DFT results

| compound | space group | system | theory | remark | result | measured |
|---|---|---|---|---|---|---|
| orthorhombic ThRu3 | Cmcm, #63 | - | r2SCAN | - | net magnetization 0.0 Bohr magnetons per atom | - |
| cubic Ca4Se3S | Pm-3m, #221 | - | r2SCAN+rVV10 | - | net magnetization 0.0 Bohr magnetons per atom | - |
| tetragonal Rh2TiIn | I4/mmm, #139 | (213) face | r2SCAN | - | electron work function 4.0 eV | - |
| tetragonal KY(C2O4)2·4H2O | I4_1/a, #88 | - | r2SCAN+rVV10 | - | net magnetization 0.0 Bohr magnetons per atom | - |
| Ba4Pt3CuAlSi3 | R3 | - | r2SCAN | - | D_calc 7.18 g cm⁻³; ΔE vs. competing phases 8 meV/atom; cohesive energy 4.76 eV atom⁻¹; density of states at the Fermi energy 0.22 per eV per atom | - |
| tetragonal MgSO4 | I4_1/amd, #141 | - | r2SCAN | - | D_calc 3.27 g cm⁻³; ΔE vs. competing phases 73 meV/atom; cohesive energy 4.72 eV atom⁻¹ | MgSO4 (phase not stated): density 2.96 g/cm³, cohesive energy 4.6779 eV per atom (298.15 K, atomisation enthalpy at 298 K) |
| MoSi6PSe8S8 | P1 | - | r2SCAN+rVV10 | - | cell volume per atom 24 Å³ per atom | - |
| cubic Dy6Ni16Si7 | Fm-3m, #225 | - | PBEsol | 4f moments left out | net magnetization 0.0 Bohr magnetons per atom | - |
| monoclinic LuTa3O9 | P2_1/m, #11 | - | r2SCAN | - | bulk modulus B_0 154 GPa | - |
| Sr3V2O8 | R-3m | (01-18) surface | r2SCAN | - | surface formation energy 0.8 J/m² | - |
| Ba16Cu7ThHfTe7O48 | P4/mmm | - | r2SCAN+U | - | cell volume per atom 14 Å³ per atom | - |
| cubic In4SbTe3 | Pm-3m, #221 | - | r2SCAN+rVV10 | - | D_calc 6.86 g cm⁻³; ΔE vs. competing phases 48 meV/atom; cohesive energy 2.92 eV atom⁻¹; density of states at the Fermi energy 0.32 per eV per atom | - |
| Ag5MgBeAl5Te12 | C2 | pair: Be Mg | PET-MAD, in a cluster expansion on structures that the potential relaxed and DFT didn't | - | energy of ordering from the cluster expansion of a machine-learned force field -4 meV/atom | - |
| trigonal Ac2Pd6Si | P-3m1, #164 | (0001) face | RPBE | - | RPBE molecular adsorption energy of CO2 -0.31 eV | - |
| tetragonal IrOs2O6 | P4_2/mnm, #136 | - | r2SCAN | the magnetic order is undecided | maximum atomic magnetic moment μ_max 0.29 μB; magnetisation μ_0M 0.00 T; magnitude of the spin polarisation P at the Fermi energy 0.00 %; energy of the lowest non-ferromagnetic order relative to the ferromagnetic state -4 meV per magnetic atom | - |
| In3GaN4 | I-42m | - | r2SCAN, without spin-orbit coupling, over all directions | - | CBM effective mass 0.06 m_0 | - |
| Cs4Hg2Br3 | P4/mmm | - | r2SCAN+rVV10 | - | shear modulus 9 GPa; elastic modulus (E) 23 GPa | - |
| cubic Sc2WN4 | Fd-3m, #227 | - | HSE06 | - | theoretical minimum direct band gap 2.00 eV; theoretical band gap in the presence of spin-orbit coupling 1.92 eV | - |
| orthorhombic RbGa3Te4 | Pbam, #55 | - | r2SCAN+rVV10 | - | elongation of the crystal's equilibrium form 1.84; particle flatness (Wulff model) 1.04; Wulff area ratio A_{hkl}/A_total for the dominant form 38 %; weighted surface energy of the Wulff shape 0.30 J/m²; E_f of a 5 nm nanoparticle -0.529 eV atom⁻¹; particle sphericity from the Wulff construction 0.88 | - |
| BaHf6Ta2Sb4S24 | P-31m | - | r2SCAN | - | shear modulus 13 GPa; elastic modulus (E) 34 GPa | - |
| Be5Sb2Te4 | I41/amd | - | DD-RSH-CAM with spin-orbit coupling | - | theoretical minimum direct energy gap less the fundamental gap with the dielectric-dependent range-separated hybrid DD-RSH-CAM 0.36 eV | - |
| orthorhombic Cs5Ba4Ta4O16 | Cmmm, #65 | - | r2SCAN+rVV10 | - | shear modulus 20 GPa; elastic modulus (E) 48 GPa | - |
| BaPt3O4 | Pm-3n | - | r2SCAN | - | bulk modulus B_0 184 GPa | - |
| triclinic B4As4S7 | P-1, #2 | - | r2SCAN+rVV10 | - | formation energy from the elements -0.3 eV atom⁻¹ | - |
| orthorhombic Co3Ga2B3 | Cmcm, #63 | - | r2SCAN | the magnetic order is undecided | maximum atomic magnetic moment μ_max 0.45 μB; magnetisation μ_0M 0.00 T; magnitude of the spin polarisation P at the Fermi energy 0.00 %; energy of the lowest non-ferromagnetic order relative to the ferromagnetic state -3 meV per magnetic atom | - |
| triclinic Ni7PdSi8 | P-1, #2 | (11-2) face, NSP calculation | r2SCAN | - | electron work function 5.1 eV | - |
| tetragonal CuZn2NiS4 | I-42m, #121 | - | HSE06 | - | theoretical energy band gap 0.6 eV | - |
| monoclinic RbTaTeO6 | P2/c, #13 | - | HSE06 | - | theoretical energy band gap 4.2 eV | - |
| Nb3VO10 | C2/c | - | r2SCAN | - | net magnetization 0.0 Bohr magnetons per atom | - |
| rhombohedral LuScC | R3, #146 | isolated O solute atom | r2SCAN | - | E_sol(O_C) -7.25 eV; enthalpy of solution of O substituting for C at the solubility limit -0.40 eV; misfit volume of substitutional oxygen on the carbon sublattice -6.6 Å^3 | - |
| tetragonal Sr3HfO5 | P4/mbm, #127 | (210) face | r2SCAN+rVV10 | - | surface formation energy 1.2 J/m² | - |
| double perovskite Mn2FeSbO6 | - | - | r2SCAN+U | - | D_calc 5.88 g cm⁻³; ΔE vs. competing phases 40 meV/atom | Mn2FeSbO6 (ilmenite type, R-3): density 5.63 g/cm³ |